Computed values

rubidium cobalt fluoride Rb3CoF6 [Immm]; r2SCAN+U; mass that the first step gives off as F2 4.4 %
CsAg2F7 [Cmce]; r²SCAN; mass that the first step gives off as F2 2.0 %
AgMgF5 [P21/m]; r²SCAN; mass that the first step gives off as F2 2.9 %
silver europium fluoride Ag2EuF6 [P321]; r²SCAN; mass that the first step gives off as F2 1.8 %
CuTiF7 [Imma]; r²SCAN; mass that the first step gives off as F2 7.8 %
beryllium palladium fluoride BePdF6 [P-1], species: F2, start: crystal; r2SCAN+rVV10; mass that the first step gives off as F2 8.3 %
KCoF4 [Pnma]; r2SCAN+U; mass that the first step gives off as F2 10.9 %
lead zirconium fluoride PbZrF8 [Pc]; r2SCAN+rVV10; mass that the first step gives off as F2 4.2 %